RPBE predicts that interstitial N next to a vacancy of Al in Al2La in Fd-3m (remark: not checked against measurements) has an E_f − E_f,min for N sites, Al-rich limit bounded by zero native defect formation energy of 1.73 eV, an E_f − E_f,min for N sites, La-rich limit bounded by zero native defect formation energy of 0.59 eV and an E_f − E_f,min for N sites at mid-range chemical potentials of 1.16 eV.
r²SCAN predicts that interstitial N next to a vacancy of Zr in ZrSi in Cmcm (remark: not checked against measurements) has an E_f − E_f,min for N sites, Zr-rich limit bounded by zero native defect formation energy of 6.40 eV, an E_f − E_f,min for N sites, Si-rich limit bounded by zero native defect formation energy of 0.21 eV and an E_f − E_f,min for N sites at mid-range chemical potentials of 2.51 eV.
r²SCAN predicts that interstitial N next to a vacancy of Sc in Al3Sc in Pm-3m (remark: not checked against measurements) has an E_f − E_f,min for N sites, Al-rich limit bounded by zero native defect formation energy of 0.00 eV, an E_f − E_f,min for N sites, Sc-rich limit bounded by zero native defect formation energy of 2.36 eV and an E_f − E_f,min for N sites at mid-range chemical potentials of 1.06 eV.
r²SCAN predicts that an Al-site vacancy next to a N interstitial in Al3Y in P63/mmc (in a hole beside the vacant site) (remark: not checked against measurements) has an E_f − E_f,min for N sites, Al-rich limit bounded by zero native defect formation energy of 1.91 eV, an E_f − E_f,min for N sites, Y-rich limit bounded by zero native defect formation energy of 0.73 eV and an E_f − E_f,min for N sites at mid-range chemical potentials of 1.32 eV.
RPBE gives an Al-site vacancy next to a N interstitial in Al6Re in Cmcm (vacancy on the 8e Al site, in a hole beside the vacant site) (remark: not checked against measurements) an E_f − E_f,min for N sites, Al-rich limit bounded by zero native defect formation energy of 2.19 eV, an E_f − E_f,min for N sites, Re-rich limit bounded by zero native defect formation energy of 1.62 eV and an E_f − E_f,min for N sites at mid-range chemical potentials of 1.83 eV.
r²SCAN gives an Al-site vacancy next to a N interstitial in niobium trialuminide (Al3Nb) in I4/mmm (D0_22 phase, vacant Al 4d site) (remark: not checked against measurements) an E_f − E_f,min for N sites, Al-rich limit bounded by zero native defect formation energy of 3.15 eV, an E_f − E_f,min for N sites, Nb-rich limit bounded by zero native defect formation energy of 0.74 eV and an E_f − E_f,min for N sites at mid-range chemical potentials of 1.29 eV.
RPBE gives a Mo-site vacancy next to a N interstitial in Al8Mo3 in C2/m (vacant Mo 2a site, cell choice with β = 101°) (remark: not checked against measurements) an E_f − E_f,min for N sites, Al-rich limit bounded by zero native defect formation energy of 0.11 eV, an E_f − E_f,min for N sites, Mo-rich limit bounded by zero native defect formation energy of 2.24 eV and an E_f − E_f,min for N sites at mid-range chemical potentials of 1.06 eV.
RPBE gives off-center N on Pd's site in Pd2Al3 in P-3m1 (remark: not checked against measurements; a lower pair with a displaced host atom isn't counted) an E_f − E_f,min for N sites, Pd-rich limit bounded by zero native defect formation energy of 0.31 eV.